Crystal  Space group  Method  Average interband dielectric loss factor ε″ over the 800–2500 nm band
CaPd7Ge2  I4/mmm  r²SCAN  38